Calculated properties

At the scalar-relativistic PBE0 level, an isolated pair of neutral Al and Ar atoms (lowest electronic state found, relative to the separate atoms) (remark: not checked against measurements) shows an interaction potential at an internuclear distance of 1.5 Å of 10.98 eV, an interaction potential at an internuclear distance of 1.6 Å of 7.562 eV, an interaction potential at an internuclear distance of 1.8 Å of 3.735 eV, an interaction potential at an internuclear distance of 2 Å of 1.941 eV, an interaction potential at an internuclear distance of 2.2 Å of 1.039 eV and an interaction potential at an internuclear distance of 2.4 Å of 0.557 eV.
At the scalar-relativistic r2SCAN level, an isolated pair of neutral Ti and Bi atoms (lowest electronic state found, relative to the separate atoms) (remark: not checked against measurements) shows an interaction potential at an internuclear distance of 0.3 Å of 10224.2 eV, an interaction potential at an internuclear distance of 0.35 Å of 6843.3 eV, an interaction potential at an internuclear distance of 0.4 Å of 4691.2 eV, an interaction potential at an internuclear distance of 0.45 Å of 3325.5 eV, an interaction potential at an internuclear distance of 0.5 Å of 2428.6 eV and an interaction potential at an internuclear distance of 0.6 Å of 1357.6 eV.
According to scalar-relativistic ωB97M-V, a free pair of neutral hydrogen and helium atoms (lowest electronic state found, relative to the separated-atom limit) (remark: not checked against measurements) has an interaction potential at an internuclear distance of 1.5 Å of 0.515 eV, an interaction potential at an internuclear distance of 1.6 Å of 0.394 eV, an interaction potential at an internuclear distance of 1.8 Å of 0.231 eV, an interaction potential at an internuclear distance of 2 Å of 0.135 eV and an interaction potential at an internuclear distance of 2.2 Å of 0.078 eV.
At the scalar-relativistic PBE0 level, a free pair of neutral potassium and mercury atoms (lowest electronic state found, relative to the separated-atom limit) (remark: not checked against measurements) shows an interaction potential at an internuclear distance of 0.7 Å of 699.9 eV, an interaction potential at an internuclear distance of 0.8 Å of 420.4 eV, an interaction potential at an internuclear distance of 0.9 Å of 261.7 eV, an interaction potential at an internuclear distance of 1 Å of 168.9 eV, an interaction potential at an internuclear distance of 1.1 Å of 112.0 eV and an interaction potential at an internuclear distance of 1.2 Å of 75.69 eV.
At the scalar-relativistic LDA level, a free pair of neutral manganese and germanium atoms (lowest electronic state found, relative to the separated-atom limit) (remark: not checked against measurements) shows an interaction potential at an internuclear distance of 2 Å of -2.717 eV and an interaction potential at an internuclear distance of 2.2 Å of -3.081 eV.
According to scalar-relativistic Hartree-Fock, a free pair of neutral fluorine and rhenium atoms (lowest electronic state found, relative to the separated-atom limit) (remark: not checked against measurements) has an interaction potential at an internuclear distance of 0.5 Å of 987.2 eV, an interaction potential at an internuclear distance of 0.6 Å of 535.0 eV and an interaction potential at an internuclear distance of 0.7 Å of 296.3 eV.
According to scalar-relativistic MP2, a free pair of neutral hydrogen and bismuth atoms (lowest electronic state found, relative to the separated-atom limit) (remark: not checked against measurements) has an interaction potential at an internuclear distance of 0.3 Å of 568.3 eV, an interaction potential at an internuclear distance of 0.35 Å of 395.2 eV, an interaction potential at an internuclear distance of 0.4 Å of 281.6 eV and an interaction potential at an internuclear distance of 0.45 Å of 204.7 eV.
According to scalar-relativistic LDA, a free pair of neutral copper and cesium atoms (lowest electronic state found, relative to the separated-atom limit) (remark: not checked against measurements) has an interaction potential at an internuclear distance of 1.4 Å of 25.74 eV, an interaction potential at an internuclear distance of 1.5 Å of 16.22 eV, an interaction potential at an internuclear distance of 1.6 Å of 9.958 eV, an interaction potential at an internuclear distance of 1.8 Å of 3.124 eV, an interaction potential at an internuclear distance of 2 Å of 0.149 eV and an interaction potential at an internuclear distance of 2.2 Å of -1.193 eV.